Formula & System & Functional & Remark & Energy of the S–vacancy pair on the Ir lattice sites above the S ground-state configuration there [eV] \\
\hline
S diffusion along the coincidence interface of Ir(111) with bcc Ta(110) & 6:5 surface unit cells, twist angle 19.5°, in-plane strain in Ta of 0.8% and -1.3% & DFT (r2SCAN) & this method missed its lab check; an idealized interface; metastable, as the host can rebuild around the defect & 0.41 \\